Formula	System	Theory	Remark	Electric quadrupole coupling constant C_Q of the O-17 nucleus [MHz]	Electric-field-gradient (EFG) asymmetry η
amorphous 3:1:1 indium-gallium-zinc oxide	O atom (of a hydroxyl; neighbours Zn at 2.14 Å (which has 4 O), In at 2.16 Å (6 O), In at 2.22 Å (6 O); H at 1.005 Å; 1.0 Å from the defect) at interstitial H (charge -1; as a hydroxyl; nearest metals Zn at 2.5 Å, Ga at 2.5 Å, Zn at 2.5 Å, In at 2.6 Å and In at 2.8 Å)	r2SCAN meta-GGA	such values missed their lab check; a learned potential made the glass; it may ionize in a larger cell; metals trap two of the electrons, and in HSE06 such forms are almost never as stable as charge +1; includes a lasting rearrangement of the glass; the sign means little, as η is near 1	2.95	0.97